Zr3Rb2OF12 (space group No. 166), neutral V_Rb center (site 3 of 3), relative to the pure elements, supercell of 36 atoms / GGA-PBEsol / defect formation energy 6.83 eV